{"compound": "Mo₄NiPtAg₂", "space_group": "Pmm2, no. 25", "system": "1 + 1 superlattice", "method": "PW91", "DOS near E_F (about ±0.4 eV) [states/eV per atom]": 0.765}
{"compound": "Ti₆AlInC₂", "space_group": "Pmma, no. 51", "system": "2 + 2 superlattice", "method": "DFT (PBE)", "DOS near E_F (about ±0.4 eV) [states/eV per atom]": 0.672}
{"compound": "orthorhombic palladium monogermanide", "method": "rVV10", "DOS near E_F (about ±0.4 eV) [states/eV per atom]": 0.283}
{"compound": "PtPdTe₄", "space_group": "P2/m, no. 10", "method": "DFT (PBEsol)", "DOS near E_F (about ±0.4 eV) [states/eV per atom]": 0.430}